Compound; Space group; Theory; Result
ZrReSi; P-62m; DFT-r2SCAN; phonon-limited resistivity at 300 K along the best direction in r2SCAN 26.65 μΩ cm
Ho3Ni6Ga2; Im-3m; DFT-r2SCAN; phonon-limited resistivity at 300 K along the best direction in r2SCAN 101.88 μΩ cm
B1 neodymium monoselenide; -; DFT-r2SCAN; phonon-limited resistivity at 300 K along the best direction in r2SCAN 30.73 μΩ cm
Sc5SbTe5; C2/m; DFT-r2SCAN; "phonon-limited resistivity at 300 K along the best direction in r2SCAN 32.18 μΩ cm; ratio of the highest to the lowest resistivity by direction in r2SCAN 1.37; phonon-limited resistivity at 77 K by Ziman's formula in r2SCAN 5.40 μΩ cm; rise of the phonon-limited resistivity with temperature at 300 K in r2SCAN 0.363 % per K; Drude lifetime of the electrons at 300 K in r2SCAN 14.6 fs; plasma energy in r2SCAN 3.06 eV"
CsAu2Sn2; C2/m; DFT-r2SCAN; "phonon-limited resistivity at 300 K along the best direction in r2SCAN 20.41 μΩ cm; ratio of the highest to the lowest resistivity by direction in r2SCAN 8.23; phonon-limited resistivity at 77 K by Ziman's formula in r2SCAN 6.59 μΩ cm; rise of the phonon-limited resistivity with temperature at 300 K in r2SCAN 0.340 % per K; Drude lifetime of the electrons at 300 K in r2SCAN 12.3 fs; plasma energy in r2SCAN 3.68 eV"
monoclinic Nb6C5; -; DFT-r2SCAN; phonon-limited resistivity at 300 K along the best direction in r2SCAN 28.55 μΩ cm
ZnTi4N3; P6_3/mmc; DFT-r2SCAN; phonon-limited resistivity at 300 K along the best direction in r2SCAN 60.40 μΩ cm
Sc5P4S; I4/m; DFT-r2SCAN; "phonon-limited resistivity at 300 K along the best direction in r2SCAN 13.43 μΩ cm; ratio of the highest to the lowest resistivity by direction in r2SCAN 1.07; phonon-limited resistivity at 77 K by Ziman's formula in r2SCAN 1.01 μΩ cm; rise of the phonon-limited resistivity with temperature at 300 K 0.418 % per K; Drude lifetime of the electrons at 300 K in r2SCAN 25.2 fs; plasma energy in r2SCAN 3.71 eV"
Sc5O6; C2/m; DFT-r2SCAN; "phonon-limited resistivity at 300 K along the best direction in r2SCAN 15.64 μΩ cm; ratio of the highest to the lowest resistivity by direction in r2SCAN 2.23; phonon-limited resistivity at 77 K by Ziman's formula 1.03 μΩ cm; rise of the phonon-limited resistivity with temperature at 300 K in r2SCAN 0.459 % per K; Drude lifetime of the electrons at 300 K in r2SCAN 10.6 fs; plasma energy in r2SCAN 4.64 eV"
o-ScRuSi; -; DFT-r2SCAN; "phonon-limited resistivity at 300 K along the best direction in r2SCAN 44.20 μΩ cm; ratio of the highest to the lowest resistivity by direction in r2SCAN 2.94; phonon-limited resistivity at 77 K by Ziman's formula in r2SCAN 8.92 μΩ cm; rise of the phonon-limited resistivity with temperature at 300 K in r2SCAN 0.378 % per K; Drude lifetime of the electrons at 300 K in r2SCAN 6.7 fs; plasma energy in r2SCAN 3.31 eV"
Sc12Ni5Al; Immm; DFT-r2SCAN; phonon-limited resistivity at 300 K along the best direction in r2SCAN 128.91 μΩ cm
Nb8InC4; C2/m; DFT-r2SCAN; phonon-limited resistivity at 300 K along the best direction in r2SCAN 43.03 μΩ cm
Ta2Mo2C3; C2/m; DFT-r2SCAN; phonon-limited resistivity at 300 K along the best direction in r2SCAN 42.06 μΩ cm
TbAl2; Fd-3m; DFT-r2SCAN; phonon-limited resistivity at 300 K along the best direction in r2SCAN 44.67 μΩ cm
PmMg; Pm-3m; DFT-r2SCAN; phonon-limited resistivity at 300 K along the best direction in r2SCAN 61.62 μΩ cm
Dy4Ir7Ge6; Im-3m; DFT-r2SCAN; phonon-limited resistivity at 300 K along the best direction in r2SCAN 42.86 μΩ cm
Y3Zr2N4; C2/m; DFT-r2SCAN; "phonon-limited resistivity at 300 K along the best direction in r2SCAN 31.27 μΩ cm; ratio of the highest to the lowest resistivity by direction in r2SCAN 1.30; phonon-limited resistivity at 77 K by Ziman's formula in r2SCAN 2.82 μΩ cm; rise of the phonon-limited resistivity with temperature at 300 K in r2SCAN 0.434 % per K; Drude lifetime of the electrons at 300 K in r2SCAN 9.3 fs; plasma energy in r2SCAN 3.93 eV"
Zr2PbN; P6_3/mmc; DFT-r2SCAN; phonon-limited resistivity at 300 K along the best direction in r2SCAN 16.64 μΩ cm
Ti3Ta2C4; C2/m; DFT-r2SCAN; phonon-limited resistivity at 300 K along the best direction in r2SCAN 22.80 μΩ cm